Simulation summary

Task: estimate the HSE result for monoclinic ordered Rb2Te0.5Se0.5S2 (No. 8) (fixed Cs4TeSeS4 cell).
Answer: mean distance to the closest neighbouring atom 2.799 angstrom and average distance from the Rb site to its first coordination shell 3.894 angstrom

Q: What does r²SCAN give for NiAuSn (I4/mmm) (+1.5% uniaxial strain along [100], other dimensions held)?
A: The mean distance to the closest neighbouring atom is 2.678 angstrom, the shortest Ni–neighbor distance in the first coordination shell is 2.655 angstrom and the first-shell Ni bond distance (max.) is 2.894 angstrom.

Q: What does r²SCAN give for Cu2ZnGeTe3S (Cm) (+3.6% uniaxial strain along [010], other dimensions held)?
A: The mean distance to the closest neighbouring atom is 2.433 angstrom, the shortest S–neighbor distance in the first coordination shell is 2.302 angstrom and the first-shell S bond distance (max.) is 2.410 angstrom.

Q: What does r²SCAN give for tetragonal mercury telluride HgTe (No. 136) (+1.5% (001) biaxial strain, out-of-plane dimension fixed)?
A: The mean distance to the closest neighbouring atom is 2.838 angstrom, the shortest Te–neighbor distance in the first coordination shell is 2.838 angstrom and the first-shell Te bond distance (max.) is 2.928 angstrom.

Task: estimate the r²SCAN result for Rb2LiScF6 (Fm-3m) (on the lattice of Rb2LiGaF6).
Answer: mean distance to the closest neighbouring atom 2.192 angstrom and Sc-site bond length averaged over the 6 nearest neighbours 2.013 angstrom

Task: estimate the r2SCAN+D3(BJ) result for 2H-TaSe2 (No. 194) (under uniaxial strain of +1.6% in the [1-100] direction, other dimensions fixed).
Answer: mean distance to the closest neighbouring atom 2.595 angstrom, shortest Se–neighbor distance in the first coordination shell 2.595 angstrom and first-shell Se bond distance (max.) 2.607 angstrom

Q: What does GGA-PBEsol give for AgNa2YCl6 (R3) (on the lattice of KNa2YCl6)?
A: The mean distance to the closest neighbouring atom is 2.597 angstrom and the Ag-site bond length averaged over the 6 nearest neighbours is 3.099 angstrom.

Task: estimate the r²SCAN result for monoclinic lanthanum scandium zirconium phosphide La2ScZrP4 (No. 10) (fixed Y2ScZrP4 cell).
Answer: mean distance to the closest neighbouring atom 2.685 angstrom and La-site bond length averaged over the 6 nearest neighbours 2.861 angstrom

Q: What does r²SCAN give for tetragonal Sr-Mg-Ag compound SrMgAg (No. 129) (fixed SrMgZn cell)?
A: The mean distance to the closest neighbouring atom is 3.041 angstrom and the Ag-site bond length averaged over the 4 nearest neighbours is 2.856 angstrom.

Q: What does r²SCAN give for tetragonal ordered GaAs0.75Sb0.25 (No. 115) (fixed In4As3Sb cell)?
A: The mean distance to the closest neighbouring atom is 2.681 angstrom and the Ga-site bond length averaged over the 4 nearest neighbours is 2.696 angstrom.

Q: What does r²SCAN give for monoclinic Y4Te3S4 (No. 12) (sheared by +1.2% between the [100] and [010] axes)?
A: The mean distance to the closest neighbouring atom is 2.750 angstrom, the shortest S–neighbor distance in the first coordination shell is 2.680 angstrom and the first-shell S bond distance (max.) is 2.760 angstrom.

Task: estimate the r²SCAN result for cubic Ta-Au compound Ta3Au (No. 223) (fixed Hf3Au cell).
Answer: mean distance to the closest neighbouring atom 2.800 angstrom and Ta-site bond length averaged over the 14 nearest neighbours 3.161 angstrom

Task: estimate the r²SCAN result for monoclinic K2TeSOF4 (No. 8) (fixed Rb2TeSOF4 cell).
Answer: mean distance to the closest neighbouring atom 2.143 angstrom and average distance from the K site to its first coordination shell 3.112 angstrom

Q: What does r²SCAN give for HfNb2Mo3 (Cmmm) (on the lattice of TaNb2Mo3)?
A: The mean distance to the closest neighbouring atom is 2.736 angstrom and the Hf-site bond length averaged over the 8 nearest neighbours is 2.817 angstrom.

Task: estimate the r²SCAN result for rhombohedral ordered In1.5Ga0.5S1.5Se1.5 (No. 146) (-3% (0001) biaxial strain, out-of-plane dimension fixed).
Answer: mean distance to the closest neighbouring atom 2.513 angstrom, shortest Se–neighbor distance in the first coordination shell 2.594 angstrom and first-shell Se bond distance (max.) 2.779 angstrom

Task: estimate the r²SCAN result for stannite HgCu2GeTe4 (fixed Cu2HgSiTe4 cell).
Answer: mean distance to the closest neighbouring atom 2.592 angstrom and Ge-site bond length averaged over the 4 nearest neighbours 2.623 angstrom

Task: estimate the r²SCAN result for LiLa2AuO2Te2 (P-4m2) (+1.5% biaxial strain in the (001) plane, other dimensions held).
Answer: mean distance to the closest neighbouring atom 2.627 angstrom, shortest Te–neighbor distance in the first coordination shell 2.822 angstrom and first-shell Te bond distance (max.) 2.822 angstrom

Q: What does r²SCAN give for rhombohedral potassium sodium lanthanum iodide KNa2LaI6 (No. 146) (+1.5% (0001) biaxial strain, out-of-plane dimension fixed)?
A: The mean distance to the closest neighbouring atom is 3.237 angstrom, the shortest Na–neighbor distance in the first coordination shell is 3.214 angstrom and the first-shell Na bond distance (max.) is 3.343 angstrom.

Task: estimate the r²SCAN result for monoclinic strontium ruthenium mercury oxide Sr2RuHgO6 (No. 12) (fixed Sr2RuZnO6 cell).
Answer: mean distance to the closest neighbouring atom 1.996 angstrom and Hg-site bond length averaged over the 6 nearest neighbours 2.180 angstrom

Task: estimate the HSE result for monoclinic yttrium scandium gallium nitride Y3Sc2GaN6 (No. 12) (fixed Y3Sc2InN6 cell).
Answer: mean distance to the closest neighbouring atom 2.279 angstrom and Ga-site bond length averaged over the 6 nearest neighbours 2.311 angstrom

Task: estimate the r²SCAN result for tetragonal Ti-Cd compound TiCd2 (No. 129) (fixed TiAg2 cell).
Answer: mean distance to the closest neighbouring atom 2.855 angstrom and Cd-site bond length averaged over the 12 nearest neighbours 2.914 angstrom

Task: estimate the GGA-PBEsol result for wurtzite InN (P63mc) (+3% shear strain between [1-100] and [0001]).
Answer: mean distance to the closest neighbouring atom 2.155 angstrom, shortest N–neighbor distance in the first coordination shell 2.154 angstrom and first-shell N bond distance (max.) 2.166 angstrom

Q: What does GGA-PBEsol give for trigonal Au-Ga compound Au3Ga2 (No. 164) (remark: doubtful)?
A: The mean distance to the closest neighbouring atom is 2.620 angstrom.

Task: estimate the r²SCAN result for tetragonal zinc tungsten nitride Zn3WN4 (No. 121) (-3% (100) biaxial strain, out-of-plane dimension fixed).
Answer: mean distance to the closest neighbouring atom 1.909 angstrom, shortest N–neighbor distance in the first coordination shell 1.862 angstrom and first-shell N bond distance (max.) 1.999 angstrom

Q: What does r2SCAN+D3(BJ) give for Bi2Te3-type In2Te3 (under uniaxial strain of +4.5% in the [11-20] direction, other dimensions fixed)?
A: The mean distance to the closest neighbouring atom is 2.927 angstrom, the shortest Te–neighbor distance in the first coordination shell is 2.881 angstrom and the first-shell Te bond distance (max.) is 3.229 angstrom.

Task: estimate the r²SCAN result for tetragonal potassium gallium iodide K4GaI5 (No. 79) (fixed Rb4GaI5 cell).
Answer: mean distance to the closest neighbouring atom 3.468 angstrom and K-site bond length averaged over the 6 nearest neighbours 3.658 angstrom

Task: estimate the HSE result for orthorhombic Zn2HgSeTe2 (No. 44) (under uniaxial strain of +1% in the [010] direction, other dimensions fixed).
Answer: mean distance to the closest neighbouring atom 2.625 angstrom, shortest Hg–neighbor distance in the first coordination shell 2.698 angstrom and first-shell Hg bond distance (max.) 2.809 angstrom

Q: What does GGA-PBEsol give for rhombohedral titanium mercury selenide TiHgSe2 (No. 160) (fixed ZrHgSe2 cell)?
A: The mean distance to the closest neighbouring atom is 2.822 angstrom and the Ti-site bond length averaged over the 6 nearest neighbours is 2.585 angstrom.

Task: estimate the r²SCAN result for orthorhombic strontium yttrium oxide SrY2O4 (No. 63) (fixed SrSc2O4 cell).
Answer: mean distance to the closest neighbouring atom 2.169 angstrom and Y-site bond length averaged over the 6 nearest neighbours 2.194 angstrom

Task: estimate the r²SCAN result for CuAg2C3N3S3 (Cm) (+3.6% biaxial strain in the (001) plane, other dimensions held).
Answer: mean distance to the closest neighbouring atom 1.528 angstrom, shortest S–neighbor distance in the first coordination shell 1.662 angstrom and first-shell S bond distance (max.) 1.665 angstrom

Q: What does r²SCAN give for YLuPAsO8 (I-4m2) (on the lattice of YLuVAsO8)?
A: The mean distance to the closest neighbouring atom is 1.744 angstrom and the P-site bond length averaged over the 4 nearest neighbours is 1.555 angstrom.

Q: What does r²SCAN give for monoclinic B4N3P (No. 8) (-1.5% (001) biaxial strain, out-of-plane dimension fixed)?
A: The mean distance to the closest neighbouring atom is 1.605 angstrom, the shortest N–neighbor distance in the first coordination shell is 1.550 angstrom and the first-shell N bond distance (max.) is 1.696 angstrom.